Computed values

Formula; Space group; System; Theory; Γ_4ph/Γ_total of heat-carrying modes (300 K, BTE, ML potential) [%]; Cutoff MFP giving half of the total lattice thermal conductivity at 300 K by the BTE with a machine-learned force field [nm]
Sc₂CaS₄; P2₁/m, No. 11; temperature: 300; Boltzmann equation in PET-MAD, on a structure that the potential relaxed and DFT didn't; 5; 20.5
AuRbF₆; R3̄, No. 148; temperature: 300; Boltzmann equation in PET-MAD, on a structure that the potential relaxed and DFT didn't; 25; 5.6